Q: What does r2SCAN meta-GGA give for La2IrAuGa in P21/m?
A: The La 5d orbital occupancy per atom is 2.1, the barycentre of the filled part of the La 5d band referenced to the Fermi energy is -2.49 eV, the La 4f orbital occupancy per atom is 0.2, the barycentre of the filled part of the La 4f band referenced to the Fermi energy is -2.02 eV, the Ir 5d orbital occupancy per atom is 8.0 and the barycentre of the filled part of the Ir 5d band referenced to the Fermi energy is -2.67 eV.

Task: estimate the r2SCAN meta-GGA result for Ba3Pt7B2 in No. 166.
Answer: Ba 5p orbital occupancy per atom 6.0, barycentre of the filled part of the Ba 5p band referenced to the Fermi energy -13.60 eV, Pt 5d orbital occupancy per atom 9.1, barycentre of the filled part of the Pt 5d band referenced to the Fermi energy -3.47 eV, B 2p orbital occupancy per atom 2.6 and barycentre of the filled part of the B 2p band referenced to the Fermi energy -5.12 eV

Q: What does r2SCAN meta-GGA give for Ba3GaSn2O9 in No. 164?
A: The Ba 5p orbital occupancy per atom is 5.9, the barycentre of the filled part of the Ba 5p band referenced to the Fermi energy is -10.06 eV, the Ga 4s orbital occupancy per atom is 0.5, the barycentre of the filled part of the Ga 4s band referenced to the Fermi energy is -5.91 eV, the Ga 4p orbital occupancy per atom is 0.8 and the barycentre of the filled part of the Ga 4p band referenced to the Fermi energy is -3.50 eV.

Task: estimate the r2SCAN meta-GGA result for SrAu3In3 in No. 59.
Answer: Au 5d orbital occupancy per atom 9.7, barycentre of the filled part of the Au 5d band referenced to the Fermi energy -4.85 eV, In 5s orbital occupancy per atom 1.3, barycentre of the filled part of the In 5s band referenced to the Fermi energy -5.52 eV, In 5p orbital occupancy per atom 2.3 and barycentre of the filled part of the In 5p band referenced to the Fermi energy -3.24 eV

Task: estimate the r2SCAN meta-GGA result for IrZn4 in No. 87.
Answer: Ir 5d orbital occupancy per atom 8.6, barycentre of the filled part of the Ir 5d band referenced to the Fermi energy -2.58 eV, Zn 3d orbital occupancy per atom 10 and barycentre of the filled part of the Zn 3d band referenced to the Fermi energy -7.58 eV

Task: estimate the r2SCAN+U result for SrCa2CoF8 in No. 10.
Answer: Co 3d orbital occupancy per atom 7.1, occupied Co 3d band center relative to the valence band maximum -1.92 eV, F 2p orbital occupancy per atom 5.8 and occupied F 2p band center relative to the valence band maximum -2.72 eV

Q: What does r2SCAN+U give for Ce2SF4 in No. 166?
A: The Ce 5d orbital occupancy per atom is 1.1, the occupied Ce 5d band center relative to the valence band maximum is -5.11 eV, the Ce 4f orbital occupancy per atom is 1.2, the occupied Ce 4f band center relative to the valence band maximum is -0.19 eV, the S 3p orbital occupancy per atom is 4.8 and the occupied S 3p band center relative to the valence band maximum is -1.94 eV.

Task: estimate the r2SCAN meta-GGA result for Hf4Ni7Ge6 in No. 229.
Answer: Hf 5d orbital occupancy per atom 3.2, barycentre of the filled part of the Hf 5d band referenced to the Fermi energy -3.14 eV, Ni 3d orbital occupancy per atom 8.8, barycentre of the filled part of the Ni 3d band referenced to the Fermi energy -2.46 eV, Ge 4s orbital occupancy per atom 1.4 and barycentre of the filled part of the Ge 4s band referenced to the Fermi energy -9.65 eV